Simulation summary

Compound, Case, Theory, Remark, Result
a Si dangling bond (backed by three Si) with B in place of the Si near the interface of HfO2 on Si(001), "0.7 Å into the Si from interface 2, the lower (001) face of Si against HfO2", HISS, one site in one model; one charge is only metastable; the same calculation in HSE06 missed its lab check, "E(-1/-2) − EV, with EV of Si 1.74 eV"
O vacancy near the interface of ZrO2/SiO2 on the Si(001) substrate, "2.8 Å deep in a-ZrO2, measured from interface 3, the 2nd SiO2/ZrO2 interface, 4-fold Zr-coordinated site", r2SCAN, one site in one model; a metastable level in HSE06; the glass itself may hold the carrier; the same calculation in HSE06 missed its lab check, "E(+1/0) − EV, with EV of Si 0.15 eV"
complex of hydrogen with silicon-site nitrogen close to where Si3N4 meets (001)-oriented Si, 2.1 Å from interface 1 on the Si side, HISS, one site in one model; one charge is only metastable; includes a wider rearrangement of the stack; the same calculation in HSE06 missed its lab check, "E(+2/0) − EV, with EV of Si -0.23 eV; E(+1/0) − EV, with EV of Si -0.56 eV"
regular Si-Si bond with added S near the interface of SiO2 on Si(001), 0.2 Å from interface 2 on the amorphous SiO2 side, r2SCAN, one site in one model; one charge is only metastable; includes a wider rearrangement of the stack; the same calculation in HSE06 missed its lab check, "E(+2/+1) − EV, with EV of Si -0.18 eV; E(+2/0) − EV, with EV of Si -0.51 eV; E(+1/0) − EV, with EV of Si -0.84 eV"
Si vacancy with 2 added H atoms near the Si2N2O/Si(001) interface, 3.5 Å from interface 1 on the Si side, HSE06, one site in one model; includes a wider rearrangement of the stack; an unsure charge correction; a broken-symmetry spin state; this method missed its lab check, "E(+1/0) − EV, with EV of Si 0.85 eV"
regular Si-Si bond with added N near the interface of Si4O5N2 on Si(001), 1.0 Å from interface 1 on the Si side, HSE06, one site in one model; this method missed its lab check, "E(0/-1) − EV, with EV of Si 0.31 eV"
V_Si near the interface of HfO2-capped SiO2 on Si(001), "at a depth of 4.4 Å in the Si from interface 1, between its upper (001) surface and SiO2, site bound to 4 Si", HSE06, one site in one model; a nearby site is lower; a lower state of another sort isn't counted; a broken-symmetry spin state; this method missed its lab check, "E(0/-1) − EV, with EV of Si 0.60 eV; separation of the Si conduction-band bottom from the 0/-1 charge-state transition level, E_CBM − ε 0.52 eV; E(0/-1) − EV, with EV of amorphous SiO2 4.57 eV; trap depth below the conduction band of amorphous SiO2, 0/-1 transition 2.91 eV; E(0/-1) − EV, with EV of amorphous HfO2 3.81 eV; trap depth below the conduction band of amorphous HfO2, 0/-1 transition 1.75 eV"
interstitial oxygen near the interfaces of a Hf0.5Zr0.5O2/SiO2 bilayer dielectric on Si(001), "0.7 Å into the amorphous SiO2 from interface 2, the first interface of SiO2 with Hf0.5Zr0.5O2, bonded to 1 Hf + 2 Zr at charge 0, bonded to 1 Hf + 2 Si at charge -2", TASK, one site in one model; one charge is only metastable; the defect moves or rebonds away from this site; its depth differs with its charge; the same calculation in HSE06 missed its lab check, "E(0/-2) − EV, with EV of Si -2.07 eV"